{"compound": "Zr2RuRh", "space_group": "P4/mmm", "method": "r2SCAN", "Im ε_inter at ħω = 0.5 eV": 72, "Im ε_inter at ħω = 0.75 eV": 45, "Im ε_inter at ħω = 1 eV": 22, "Im ε_inter at ħω = 1.25 eV": 20, "Im ε_inter at ħω = 1.5 eV": 20, "Im ε_inter at ħω = 2 eV": 15}
{"compound": "Ca2Mg3", "space_group": "P4/mmm", "method": "r2SCAN", "elastic shear modulus [GPa]": 14.1, "modulus of elasticity [GPa]": 36.3, "Poisson coefficient": 0.28, "ρ_calc [g/cm^3]": 1.72, "bulk modulus under hydrostatic loading [GPa]": 28.0, "universal anisotropy index A^U": 4.5}
{"compound": "Ti4Nb4Al", "space_group": "Fmmm", "method": "r2SCAN", "bulk modulus B [GPa]": 126}
{"compound": "Na2AgRhF8", "space_group": "Cmmm", "method": "r2SCAN", "volume [A^3/atom]": 14}
{"compound": "La2AgAu4Zn3", "space_group": "P-4m2", "method": "r2SCAN", "real part of the dielectric function at 633 nm": -11, "imaginary part of the dielectric constant at a wavelength of 633 nm": 12}
{"compound": "V7W", "space_group": "R-3m", "method": "r2SCAN", "shortest V–V bond length [Å]": 2.58, "minimum vanadium–tungsten bond distance d_min [Å]": 2.62}
{"compound": "CoMnFeS4", "space_group": "P4_122", "method": "r2SCAN", "⟨V_Bader⟩(Co) [Å3]": 12.3, "⟨V_Bader⟩(Mn) [Å3]": 9.8, "⟨V_Bader⟩(Fe) [Å3]": 9.8, "⟨V_Bader⟩(S) [Å3]": 21.9}
{"compound": "Ni2RhPt3", "space_group": "P4/mmm", "method": "r2SCAN", "bare conduction-electron plasma energy Ep [eV]": 6.84, "lowest of the three principal unscreened plasma energies [eV]": 6.02, "plasmonic FOM (−Re ε/Im ε) at 633 nm": 0.75, "solar absorptance at zero transmittance [%]": 25, "visible light transmittance of a 10 nm film [%]": 17, "energy width ΔE of the hyperbolic window [eV]": 0.00}
{"compound": "Ho2Mo2C3", "space_group": "C2/m", "method": "r2SCAN", "bulk modulus B [GPa]": 170}
{"compound": "ScHBr2", "space_group": "R3m", "method": "r2SCAN+rVV10", "hole eff. mass (ab plane) [m₀]": 1.5, "m*h,∥c [m₀]": 0.70}
{"compound": "YAgZn3", "space_group": "Cmcm", "method": "r2SCAN", "bare conduction-electron plasma energy Ep [eV]": 4.95, "lowest of the three principal unscreened plasma energies [eV]": 4.41, "lowest bulk plasmon energy [eV]": 11.84, "plasmonic FOM (−Re ε/Im ε) at 633 nm": 1.3, "solar absorptance at zero transmittance [%]": 31, "visible light transmittance of a 10 nm film [%]": 44}
{"compound": "BaYAuSe3", "space_group": "Cmcm", "method": "r2SCAN+rVV10", "second-order elastic constant C44 [GPa]": 14.7, "second-order elastic constant C55 [GPa]": 24.9, "second-order elastic constant C66 [GPa]": 35.7}
{"compound": "AgReF6", "space_group": "R-3", "method": "r2SCAN", "K/G": 2.90, "longitudinal speed of sound [km s⁻¹]": 1.99, "transverse acoustic velocity [km s⁻¹]": 0.97, "Debye velocity [km s⁻¹]": 1.09, "θ_Debye [K]": 130, "minimum phonon thermal conductivity [W/(m K)]": 0.35}
{"compound": "half-Heusler ErAuPb", "method": "r2SCAN", "remark": "metallic, and in good metals electrons carry most of the heat", "K/G": 2.08, "longitudinal speed of sound [km s⁻¹]": 3.33, "transverse acoustic velocity [km s⁻¹]": 1.81, "Debye velocity [km s⁻¹]": 2.02, "θ_Debye [K]": 204, "minimum phonon thermal conductivity [W/(m K)]": 0.45}
{"compound": "US4I", "space_group": "P-1", "method": "r2SCAN+rVV10", "average partial charge on uranium by Bader partitioning [e]": 2.04, "average partial charge on sulfur by Bader partitioning [e]": -0.41, "average partial charge on iodine by Bader partitioning [e]": -0.39}
{"compound": "Ir2HfGa", "space_group": "I4/mmm", "method": "r2SCAN", "bare conduction-electron plasma energy Ep [eV]": 5.61, "lowest of the three principal unscreened plasma energies [eV]": 2.39, "lowest bulk plasmon energy [eV]": 15.61, "solar absorptance at zero transmittance [%]": 44, "visible light transmittance of a 10 nm film [%]": 26, "energy width ΔE of the hyperbolic window [eV]": 1.45}
{"compound": "SrIrTeO6", "space_group": "P-31c", "system": "193Ir Mössbauer parameters", "method": "r2SCAN", "Ir Mössbauer isomer shift with respect to iridium metal [mm/s]": -0.96}
{"compound": "Sc4RhZn2Ga", "space_group": "R-3m", "method": "r2SCAN", "number of 4s electrons per gallium atom in filled states": 1.3, "centroid of the occupied Ga 4s PDOS (EF = 0) [eV]": -6.60, "number of 4p electrons per gallium atom in filled states": 3.0, "centroid of the occupied Ga 4p PDOS (EF = 0) [eV]": -2.32}
{"compound": "BaZr4Te8", "space_group": "R-3m", "method": "r2SCAN+rVV10", "bulk modulus B [GPa]": 28}
{"compound": "Hf2Zr3NbN6", "space_group": "C2/m", "method": "r2SCAN", "Im ε_inter at ħω = 3 eV": 2.2, "Im ε_inter at ħω = 5 eV": 3.6}
{"compound": "Ag4BrCl2F", "space_group": "Pmn2_1", "method": "r2SCAN+rVV10 shifted to the HSE06 gap", "long-wavelength refractive index": 2.09, "clamped-ion dielectric permittivity ε(∞)": 4.37, "refractive index n (λ = 589 nm)": 2.17, "long-wavelength Δn": 0.060, "birefringence (λ = 589 nm)": 0.079, "energy at which direct absorption first reaches 1 per micrometre [eV]": 3.42}
{"compound": "V3GaAl", "space_group": "C2/m", "method": "r2SCAN", "maximum spin moment within an atomic sphere [μB]": 1.54}
{"compound": "La2Ir2In", "space_group": "P4/mbm", "method": "r2SCAN", "plasma energy ħω_p [eV]": 3.05, "rms band velocity at the Fermi level [×10⁵ m/s]": 4.42, "interconnect figure of merit ρλ [×10⁻¹⁶ Ω m²]": 24.4, "lowest plasma frequency ωp [eV]": 2.66, "ħω_p (max) [eV]": 3.72, "ρλ product along the best axis [×10⁻¹⁶ Ω m²]": 16.7}
{"compound": "Co2As2O7", "space_group": "P1", "method": "r2SCAN+U", "DOS effective mass md* of the conduction band [m₀]": 0.39, "effective density of states in the conduction band at 300 K [cm⁻³]": 6e+18, "ΔE to next CB (same spin) [eV]": 0.69, "effective mass (holes) [m₀]": 43, "hole density-of-states effective mass [m₀]": 19, "effective DOS Nv (T = 300 K) [cm⁻³]": 2e+21}
{"compound": "AgCoF4", "space_group": "C2/m", "method": "r2SCAN+U shifted to the HSE06 gap", "calculated optical absorption onset relative to Eg [eV]": 0.01, "energy at which direct absorption first reaches 10 per micrometre [eV]": 2.27, "direct optical absorption coefficient α at λ = 589 nm [per μm]": 0.00, "η_max of an ideal 0.5 μm thick solar cell (direct transitions only) [%]": 18.4}
{"compound": "PbAlRuO6", "space_group": "P-31c", "method": "r2SCAN", "energy above the convex hull [meV atom⁻¹]": 15, "cohesive energy per atom [eV/atom]": 4.96, "ρ_calc [g/cm^3]": 7.16, "formation energy E_f calculated with spin–orbit coupling (SOC) [eV/atom]": -1.624}
{"compound": "ScZr", "space_group": "Cmcm", "method": "r2SCAN", "L*": 82, "a*": -2, "yellowness (b*)": 1, "CIELAB chroma": 3}
{"compound": "HoCoGa5", "space_group": "P4/mmm", "method": "r2SCAN", "L*": 78, "a*": 0.00, "yellowness (b*)": -7, "CIELAB chroma": 7}
{"compound": "KFeIrP2", "space_group": "I-4m2", "method": "r2SCAN", "DOS at the Fermi level [per eV per atom]": 0.047}
{"compound": "Fe6GaGe", "space_group": "P4/mmm", "method": "r2SCAN", "energy width ΔE of the hyperbolic window [eV]": 0.00, "mean imaginary dielectric constant ε₂ due to interband transitions at wavelengths of 800 to 2500 nm": 39}
{"compound": "Rb2Bi2PaS6", "space_group": "C2/m", "method": "r2SCAN+rVV10 shifted to the HSE06 gap", "refractive index along c* at a wavelength of 589 nm": 2.28, "a-axis refractive index at 589 nm": 2.62, "refractive index along the b axis at 589 nm": 2.63}
{"compound": "CsRbZnSn", "space_group": "P2_1/m", "method": "r2SCAN shifted to the HSE06 gap", "calculated optical absorption onset relative to Eg [eV]": 0.07, "energy at which direct absorption first reaches 10 per micrometre [eV]": 1.67, "direct optical absorption coefficient α at λ = 589 nm [per μm]": 36, "η_max of an ideal 0.5 μm thick solar cell (direct transitions only) [%]": 24.3}